Computed values

Formula, Symmetry, Case, Functional, Remark, Result, experimental value
calcium manganese silicide CaMnSi, P4/nmm, "aluminum replacing silicon (Al_Si), Al doping level: 25%", PBEsol, -, lattice constant a 4.068 Å; lattice constant c 6.972 Å; mean distance from the doped site to its 4 nearest neighbours 2.488 Å; change in volume per atom 0.444 %, -
Ti-Nb-Cu-Al compound TiNbCuAl5, P4/mmm, "tantalum replacing niobium (Ta_Nb), substituted fraction x = 1/4", optB88-vdW, -, density of states within about 0.4 eV of the Fermi level 0.691 states/eV per atom, -
CGeO2Pt2, Pc, "(010) face, thickness t = 16.2 Å", PBEsol, -, work function 4.63 eV, -
manganese sulfide MnS, Fm-3m, "chromium replacing manganese (Cr_Mn), substituted fraction x = 1/16", PBEsol, not the ground state, lattice constant a 4.955 Å; mean distance from the doped site to its 6 nearest neighbours 2.430 Å; change in volume per atom 0.351 %, -
SiSn, R-3m, "neutral Sn vacancy (next to 3 Si and 1 Sn), 32-atom cell, Si-rich", AM05, doubtful: it includes the strain energy of another functional's geometry, formation energy 3.18 eV, -
As2In3Sb, P1, "gallium replacing indium (Ga_In) (site 4 of 6), substituted fraction x = 1/12", PBEsol, -, substitution energy -0.12 eV, -
nickel boride Ni2B, I4/mcm, "(101) face, thickness t = 4.8 Å", vdW-DF-cx, -, work function 5.12 eV, -
L12 LuPd3, -, -, PBE, doubtful, density of states within about 0.4 eV of the Fermi level 0.487 states/eV per atom, -
ZrNiGe2, Pmn21, -, PET-OMat-S (machine-learned potential), -, lowest optical phonon at the zone centre (negative if imaginary) 66.95 cm⁻¹, -
ordered Ge0.5Si2.5N4, I-4, "aluminum replacing silicon (Al_Si) (site 2 of 2), Al doping level: 20%", PBEsol, -, net spin moment of the cell 1 μB; largest spin moment on one atom 0.099 μB, -
α-cristobalite O2Si, P43212, -, LDA, -, formation energy -3.14 eV per atom, "formation enthalpy = -909.5 kJ/mol (α-cristobalite, 298 K)"
SnPtS2Se2, P2/m, "neutral Sn vacancy, 24-atom cell, from the pure elements", PBE+D3(BJ), -, formation energy 3.97 eV, -